Sr2CoNbO6 in Fm-3m, lanthanum dopant on a strontium site (LaSr), site fraction 1/8 by r2SCAN -> largest local magnetic moment (spin contribution) 2.990 μB